Simulation summary

BaMnSb2O8 (C2/m) by DFT-PBEsol (remark: doubtful) → electron effective mass m* 1.10 mₑ
C₈H₇BrO₂ (#2), at 2 GPa by r²SCAN+D3(BJ) → electron effective mass m* 5.44 mₑ
BaHfSn2O6 (P4mm) by PBEsol+U → electron effective mass m* 0.48 mₑ
C8O4Se2 (Pca21) by DFT (LDA) → electron effective mass m* 2.95 mₑ